G0W0 from r2SCAN (with r2SCAN's spin-orbit coupling added) gives AgFSrTe in P4/nmm, No. 129 a calculated lowest direct energy gap at the G0W0 level including spin–orbit interaction of 2.44 eV and a calculated E<sub>g</sub>,dir − E<sub>g</sub> (G0W0+SOC) of 0.00 eV.

G0W0 from r2SCAN (with r2SCAN's spin-orbit coupling added) predicts that Cl<sub>3</sub>Rb in P4/mmm, No. 123 has a calculated lowest direct energy gap at the G0W0 level including spin–orbit interaction of 4.43 eV and a calculated E<sub>g</sub>,dir − E<sub>g</sub> (G0W0+SOC) of 0.00 eV.

G0W0 from r2SCAN (with r2SCAN's spin-orbit coupling added) gives AsCa<sub>2</sub>O<sub>6</sub>Sc in R-3, No. 148 a calculated lowest direct energy gap at the G0W0 level including spin–orbit interaction of 6.44 eV and a calculated E<sub>g</sub>,dir − E<sub>g</sub> (G0W0+SOC) of 0.00 eV.

G0W0 from r2SCAN (with r2SCAN's spin-orbit coupling added) predicts that Cl<sub>5</sub>Rb in I4/mmm, No. 139 has a calculated lowest direct energy gap at the G0W0 level including spin–orbit interaction of 4.09 eV and a calculated E<sub>g</sub>,dir − E<sub>g</sub> (G0W0+SOC) of 0.02 eV.

G0W0 from r2SCAN (with r2SCAN's spin-orbit coupling added) predicts that double perovskite Ba<sub>2</sub>O<sub>6</sub>SbY has a calculated lowest direct energy gap at the G0W0 level including spin–orbit interaction of 6.33 eV and a calculated E<sub>g</sub>,dir − E<sub>g</sub> (G0W0+SOC) of 0.00 eV.

G0W0 from r2SCAN (with r2SCAN's spin-orbit coupling added) gives BiCa<sub>2</sub>H<sub>2</sub>Na in Cmcm, No. 63 a calculated lowest direct energy gap at the G0W0 level including spin–orbit interaction of 2.15 eV and a calculated E<sub>g</sub>,dir − E<sub>g</sub> (G0W0+SOC) of 0.08 eV.

G0W0 from r2SCAN predicts that HO<sub>2</sub>Sc in Cmc2<sub>1</sub>, No. 36 has a calculated lowest direct energy gap at the G0W0 level including spin–orbit interaction of 7.32 eV and a calculated E<sub>g</sub>,dir − E<sub>g</sub> (G0W0+SOC) of 0.00 eV.

G0W0 from r2SCAN (with r2SCAN's spin-orbit coupling added) gives KMgSb in P4/nmm, No. 129 a calculated lowest direct energy gap at the G0W0 level including spin–orbit interaction of 2.29 eV and a calculated E<sub>g</sub>,dir − E<sub>g</sub> (G0W0+SOC) of 0.01 eV.

G0W0 from r2SCAN (with r2SCAN's spin-orbit coupling added) predicts that 1T-CCl<sub>2</sub>Lu<sub>2</sub> in P-3m1, No. 164 has a calculated lowest direct energy gap at the G0W0 level including spin–orbit interaction of 1.95 eV and a calculated E<sub>g</sub>,dir − E<sub>g</sub> (G0W0+SOC) of 0.10 eV.

G0W0 from r2SCAN (with r2SCAN's spin-orbit coupling added) predicts that Sr2AsBr in R-3m has a calculated lowest direct energy gap at the G0W0 level including spin–orbit interaction of 2.52 eV and a calculated E<sub>g</sub>,dir − E<sub>g</sub> (G0W0+SOC) of 0.00 eV.

G0W0 from r2SCAN (with r2SCAN's spin-orbit coupling added) gives ZnC2N4H2 in Pnnm a calculated lowest direct energy gap at the G0W0 level including spin–orbit interaction of 6.03 eV and a calculated E<sub>g</sub>,dir − E<sub>g</sub> (G0W0+SOC) of 0.02 eV.

G0W0 from r2SCAN (with r2SCAN's spin-orbit coupling added) gives K2Se3 in Cmc21 a calculated lowest direct energy gap at the G0W0 level including spin–orbit interaction of 2.15 eV and a calculated E<sub>g</sub>,dir − E<sub>g</sub> (G0W0+SOC) of 0.08 eV.

G0W0 from r2SCAN (with r2SCAN's spin-orbit coupling added) gives Hg4SiO4 in I41/a a calculated lowest direct energy gap at the G0W0 level including spin–orbit interaction of 2.66 eV and a calculated E<sub>g</sub>,dir − E<sub>g</sub> (G0W0+SOC) of 0.00 eV.

G0W0 from r2SCAN (with r2SCAN's spin-orbit coupling added) gives Bi<sub>2</sub>Li<sub>3</sub>S<sub>4</sub>Se<sub>2</sub>Y in P-3m1, No. 164 a calculated lowest direct energy gap at the G0W0 level including spin–orbit interaction of 1.58 eV and a calculated E<sub>g</sub>,dir − E<sub>g</sub> (G0W0+SOC) of 0.05 eV.

G0W0 from r2SCAN (with r2SCAN's spin-orbit coupling added) gives AuNa<sub>3</sub>Te<sub>2</sub> in Ibam, No. 72 a calculated lowest direct energy gap at the G0W0 level including spin–orbit interaction of 3.81 eV and a calculated E<sub>g</sub>,dir − E<sub>g</sub> (G0W0+SOC) of 0.34 eV.

G0W0 from r2SCAN (with r2SCAN's spin-orbit coupling added) predicts that BiLi<sub>5</sub>Se<sub>4</sub> in Immm, No. 71 has a calculated lowest direct energy gap at the G0W0 level including spin–orbit interaction of 2.32 eV and a calculated E<sub>g</sub>,dir − E<sub>g</sub> (G0W0+SOC) of 0.32 eV.